Calculated properties

4H-silicon carbide, (Sc(Si)–C(i)) defect complex, 4H, Si(k) site, q = -2, S = 1/2, approx. Cs symmetry
functional: DD-PBE0 on HSE06 geometries
total net spin on carbon atoms: 0.69 electrons
total net spin on scandium atoms: 0.13 electrons
total net spin on silicon atoms: 0.18 electrons